Computed values

GaAl2 [P-3m1], +3% uniaxial strain along [0001], other dimensions held by PET-OMAD-S (machine-learned potential) -> frequency of the lowest Γ-point optical mode (negative values denote imaginary frequencies) 69.08 cm⁻¹